Calculated properties

Compound & Theory & ΔH_mix from the Fm-3m end members Al and Ti [meV/atom] \\
\hline
γ-TiAl & MACE-MPA-0 (machine-learned potential) & -442.1 \\